crystal  space group  case  method  calculated band gap Eg [eV]
Hf2TiN2  R-3m  on the lattice of Hf2ZrN2  PBEsol  0.00
BrC3N  No. 11  at 3 GPa  DD-r2SCANH  5.33